Task: estimate the r2SCAN on r2SCAN+rVV10 geometries result for a surface Ni atom (bonded to 6 Si; 2.0 Å below the surface's top heavy atom; one of 4 alike) of bare NiSi(010), in the setting Pnma, whose b is the shortest axis (remark: the thin slab distorts; the surface is metastable, as it has a lower form).
Answer: initial-state Bader charge of Ni (no core hole) -0.71 e and Q_Bader of Ni (final state, incl. core-hole charge) -0.23 e